PBE+D3(BJ) predicts that K3GaS3 (space group P21/c) (on the lattice of K3GaSe3) has a theoretical smallest direct gap of 2.461 eV. GW (G₀W₀@PBE) predicts that BaO₆PbTi₂ (space group Fm-3m) has a theoretical smallest direct gap of 3.177 eV. HSE06 hybrid DFT predicts that ordered Cd₀.₅Hg₀.₅S₀.₅Se₀.₅ (space group R3m) has a theoretical smallest direct gap of 0.770 eV. GW (G₀W₀@PBE) predicts that anatase titanium dioxide (space group I4₁/amd) (-3% equibiaxial strain in (110), other strain components zero) has a theoretical smallest direct gap of 4.052 eV. As measured, unstrained TiO2 (anatase, I41/amd) has a smallest direct gap of 3.5 eV. WC predicts that ordered Ba₀.₅Ca₀.₅TiO₃ (space group P4/mmm) has a theoretical smallest direct gap of 2.077 eV. HSE06@PBE gives ordered Al₁.₅Ga₀.₅S₃ (space group R3) (uniaxial strain ∥ [0001]: +0.75%) a theoretical smallest direct gap of 2.952 eV. DFT (PBEsol) gives O₆PbSrZr₂ (space group P4/mmm) (at the lattice parameters of CaSrZr₂O₆) a theoretical smallest direct gap of 3.149 eV. HSE06@PBE gives rhombohedral potassium niobate (space group R3m) (under 4 GPa) a theoretical smallest direct gap of 4.627 eV.